Computed values

## Sc-doped tetragonal (P42/nmc) ZrO2 with Sc on 12.5% of cation sites and compensating vacancies on 3.12% of O sites, epitaxially strained to the (001) plane of the polar phase at -2% biaxial strain, in its own lowest-energy orientation, single Zr28Sc4O62 SQS
DFT-r2SCAN results
remark: not checked against measurements
mean optical permittivity: 4.98

## monoclinic (P21/c) Hf0.5Zr0.5O2 with Gd on 12.5% of the cation sites, Si on 6.25% of the cation sites and compensating vacancies on 3.12% of the O sites, stress-free, one quasi-random Hf13Zr13Gd4Si2O62 cell
DFT-HSE06 results
remark: not checked against measurements
mean optical permittivity: 4.16